Computed values

BaMgC2N4 [#10] was studied in revTPSS (remark: doubtful: it includes the strain energy of another functional's geometry), where its MgCN2–BaCN2 mixing energy (R-3m endmembers as reference) equals 101.4 meV/atom.
Within hybrid DFT (HSE06), BaMg3C4N8 [#166] (remark: doubtful: the cell and its end members may not have kept one structure) is found to have a MgCN2–BaCN2 mixing energy (R-3m endmembers as reference) of 114.4 meV/atom.